crystal & system & functional & remark & distance from Nb to Ge (the 6th nearest Ge among the neighbors of Nb and of its starting site) [Å] & stretching force constant between Nb and Ge (the 6th nearest Ge among the neighbors of Nb and of its starting site) [eV/Å²] & distance from Nb to Ge (the 7th nearest Ge among the neighbors of Nb and of its starting site) [Å] & stretching force constant between Nb and Ge (the 7th nearest Ge among the neighbors of Nb and of its starting site) [eV/Å²] & distance from Nb to Ge (the 8th to 9th nearest Ge among the neighbors of Nb and of its starting site) [Å] & stretching force constant between Nb and Ge (the 8th to 9th nearest Ge among the neighbors of Nb and of its starting site) [eV/Å²] \\
\hline
Ge & substitutional Nb (Nb$_\text{Ge}$), net charge +1, off-centre Nb in the optimised geometry, akin to an interstitial with an adjacent vacancy & r²SCAN & rough, as its electronic state depends on the k-points & 2.66 & 4.9 & 3.04 & 1.6 & 3.06 & 1.4 \\